Relaxed structures from a DFT study of the gas-phase oxidative addition Rh(Me-amd)(CO)2 + PH3 → RhH(Me-amd)(PH2)(CO)2; Me-amd: N,N'-dimethylacetamidinate

They can include metastable forms and fragments. Learned potentials proposed many of the starting structures.

A free molecule (6 C, 12 H, 2 N, 2 O, 1 P and 1 Rh atoms, singlet), relaxed in ωB97X-D3(BJ):
24
pbc="F F F"
Rh 1.504 0.352 -0.013
C -1.388 1.962 -0.712
H -1.019 2.978 -0.495
H -2.443 1.916 -0.396
H -1.361 1.828 -1.809
N -0.562 0.99 -0.047
C -0.964 -0.144 0.494
C -2.387 -0.619 0.601
H -2.607 -1.307 -0.23
H -3.097 0.216 0.555
H -2.546 -1.161 1.543
N 0.084 -0.855 0.905
C 0.066 -2.256 1.24
H 0.193 -2.89 0.344
H 0.895 -2.478 1.931
H -0.872 -2.55 1.738
C 2.583 1.435 -1.105
O 3.24 2.065 -1.788
C 1.902 1.141 1.769
O 2.131 1.542 2.803
H 2.765 -0.558 0.099
P 1.005 -0.85 -1.98
H 0.612 0.225 -2.826
H 2.266 -0.982 -2.622
